Simulation summary

formula	symmetry	system	method	remark	surface formation energy [J/m²]
ZrIr2In	#139	(100) facet, 6.4 Å film	LDA	doubtful: it includes the strain energy of another functional's geometry	2.28
Zr4C3P	#166	(11-20) facet, 8.4 Å film	PBEsol	-	2.85
Sc4PtIn3	#123	(110) facet, 11.4 Å film	PBEsol	-	1.13
Th2Ge	I4/mcm	(101) surface, 11.6 Å film	HSE06	doubtful: it includes the strain energy of another functional's geometry	1.43
Te	P3121	(0001) surface, 4.0 Å film	PET-OMAD-S (machine-learned potential)	-	0.55
Sc4C2SSe	#187	(11-20) facet, 8.6 Å film	PBEsol	-	1.73
RbCaCl3	#161	(11-20) facet, 7.5 Å film	PBEsol	-	0.25
Y2ZrN3	#164	(10-10) facet, 8.7 Å film	PET-OMat-S (machine-learned potential)	-	1.94
NbCr	#221	(110) facet, 6.5 Å film	MACE-MPA-0 (machine-learned potential)	-	2.10
NaHgSe	#12	(010) facet, 5.4 Å film	PET-OMat-S (machine-learned potential)	-	0.17
β-NaFeO2-type ZnGeN2	-	(010) facet, 6.4 Å film	vdW-DF-cx	doubtful: it includes the strain energy of another functional's geometry	2.03
Sc3IrGa5	#189	(10-10) facet, 11.4 Å film	HISS	doubtful: it includes the strain energy of another functional's geometry	1.70
Cs2UBr6	Fm-3m	(111) surface, 12.7 Å film	r2SCAN	doubtful: it includes the strain energy of another functional's geometry	-0.05
TiAlNb2C4	#12	(010) facet, 4.6 Å film	r2SCAN+SOC	-	3.44
Pd3AuSn2Sb6	#148	(0001) facet, 7.5 Å film	HSE06	doubtful: it includes the strain energy of another functional's geometry	0.90
La2PtPd	R-3m	(11-20) surface, 4.2 Å film	PET-MAD-S 1.6 (machine-learned potential)	-	0.95
Hf2N	#164	(10-10) facet, 8.3 Å film	SevenNet-0 (machine-learned potential)	-	1.98
Pd4SiP	#141	(110) facet, 4.0 Å film	optB88-vdW	doubtful: it includes the strain energy of another functional's geometry	1.21
In3Al2PSb4	#160	(11-20) facet, 8.8 Å film	r2SCAN	-	0.49
Co3Cu2	#166	(10-11) facet, 6.4 Å film	optB88-vdW	doubtful: it includes the strain energy of another functional's geometry	2.47
Zr2Ni4InGa	#164	(10-10) facet, 10.8 Å film	PET-OMat-S (machine-learned potential)	-	1.98
Mn2Pd6Ag	C2/m	(100) surface, 16.4 Å film	r2SCAN	not the ground state	1.71
Ba2Pt4InSn	P-3m1	(10-10) surface, 12.0 Å film	PBEsol	-	1.26
CaAuInGa	#36	(010) facet, 10.5 Å film	LDA	doubtful: it includes the strain energy of another functional's geometry	0.93